amorphous In-Zn oxide (In:Zn = 5:1), In atom (bonded to 6 O; 3.90 Å from the defect) at interstitial H (charge -1; as H on metal; nearest metals In at 1.8 Å, In at 1.9 Å, Zn at 2.2 Å, Zn at 3.5 Å and In at 3.5 Å) by r2SCAN meta-GGA (remark: not checked against measurements; a learned potential made the glass; usually not the lowest form at this charge; without the cell's charged background, about 0.2 eV higher per unit of positive charge; with the core hole its sign may differ) -> initial-state chemical shift of the In 1s binding energy from its mean in the defect-free film -0.11 eV, initial-state In 1s core-level binding energy shift relative to the same atom in the defect-free structure -0.02 eV
4H-silicon carbide (P6$_{3}$mc, hexagonal), N$_{C}$–C$_{Si}$ pair, 4H polytype, charge 0, spin 1/2, on the hexagonal site of C and the quasi-cubic site of Si, about Cs symmetry, nucleus: C with 1 C at 1.57 Å and 3 Si at 1.90 to 1.95 Å, 1.57 Å from the atom with the most spin, mean of 2 alike by PBEsol on HSE06 geometries -> isotropic ¹³C hyperfine coupling constant -12.5 MHz, dipolar ¹³C hyperfine coupling constant T (A∥ = a$_{iso}$ + 2T) 2.53 MHz, N↑ − N↓ in the atom's Voronoi cell 0.029 electrons
an adlayer of Cp on Al-terminated D023-ZrAl3(110), 2.45 nm² cell by rev-vdW-DF2 -> electron work function at a surface coverage of 3.7 nm⁻² 4.00 eV, mean net charge per adsorbate from Bader analysis, coverage 3.7 per nm² -0.76 e, electron work function at a surface coverage of 4.1 nm⁻² 4.07 eV, mean net charge per adsorbate from Bader analysis, coverage 4.1 per nm² -0.75 e, electron work function at a surface coverage of 4.5 nm⁻² 4.15 eV, mean net charge per adsorbate from Bader analysis, coverage 4.5 per nm² -0.74 e
clean (110) surface of copper, C atom (in C2H5Zn; bonded to 2 H, C and Zn) of the adsorbed product of the step ZnEt2 → ZnEt* + Et*, adsorbed at an areal density of 0.93/nm² by r2SCAN ΔSCF on r2SCAN+rVV10 geometries (remark: its lab check passed, but had no case like this; the product may have lower forms) -> C 1s core-level binding energy relative to E$_{F}$ (calibrated against one experimental peak) 282.96 eV
(111) face of bare rhodium, ordered monolayer of the sulfonic acid C8H18O3S (R-SO3H → RSO3* + ½ H2, R = octyl), grafting density 4.6 molecules/nm², 2 per simulation cell by rev-vdW-DF2 (remark: this kind of calculation missed its lab check; such changes were mostly too negative) -> ΔΦ -1.50 eV
HfO$_{2}$($\bar{1}$11) (monoclinic, clean surface), F atom (bonded to B) of intact adsorbed BF3, adsorbed at an areal density of 0.76/nm² by HSE06 ΔSCF on r2SCAN+rVV10 geometries (remark: its lab check passed, but had no case like this) -> BE(F 1s) relative to E$_{vac}$ of the surface prior to adsorption (single-line experimental calibration) 691.25 eV
gaseous Ge(CF3), name: (trifluoromethyl)germanium by binary-encounter-Bethe (BEB) theory on G0W0 levels//ωB97X-D3(BJ) (remark: not checked against measurements) -> total electron ionization cross section at 10 eV 0.284 Å², total electron ionization cross section at 12 eV 0.705 Å², total electron ionization cross section at 15 eV 1.33 Å², total electron ionization cross section at 20 eV 2.72 Å², total electron ionization cross section at 30 eV 5.24 Å², total electron ionization cross section at 50 eV 7.57 Å²
cubic calcium fluoride (Fm$\bar{3}$m, cubic), H$_{i}$–Na$_{Ca}$ pair, lowest-energy configuration for each charge state by HSE06 hybrid DFT (remark: the supercell may bias an open shell's anisotropy; not checked against measurements) -> lowest principal value of the defect elastic dipole, q = +1, Fermi energy at the valence-band maximum (expansion positive) -1.4 eV, intermediate principal double-force moment of the defect (elastic dipole, positive = expansive), charge +1, Fermi level at the top of the valence band 5.0 eV, largest principal elastic dipole component, q = +1, Fermi level referenced to and set at the VBM (positive sign for lattice dilation) 8.6 eV